Computed values

compound, space group, case, method, remark, highest zone-center phonon [cm⁻¹]
ordered Mg1.5Cd0.5Cu, "P4/mmm, tetragonal", -, GGA-PBEsol, without LO-TO splitting, 290
ReRbCl6, "R-3, rhombohedral", ε_biax = +0.5% in the (10-10) plane, GGA-PBEsol, without LO-TO splitting, 373